Calculated properties

SrMg$_{3}$SiN$_{4}$ (No. 88), small hole polaron by DFT (r2SCAN) -> trapping energy 0.16 eV, level above valence band 0.71 eV, distortion energy 0.55 eV
Sr$_{2}$Cr$_{3}$O$_{8}$ (010) surface (No. 2), terminated by O over O and Sr, from the bulk band edges by hybrid DFT (HSE06) -> ionization potential 5.6 eV
Sr$_{2}$Ge$_{3}$O$_{8}$ (No. 12), vanadium substituting for Ge, Wyck. 4h, x/a = 0, y/b = 0.26, z/c = 0.5, allowed chemical potentials that minimize the defect's E$_{f}$ by r²SCAN with HSE06 band edges -> formation energy with Fermi level in mid gap 0.19 eV
MgZn$_{2}$S$_{3}$ (010) surface (No. 44), terminated by ZnS over MgS by DFT (r2SCAN) -> computed gap at face 3.10 eV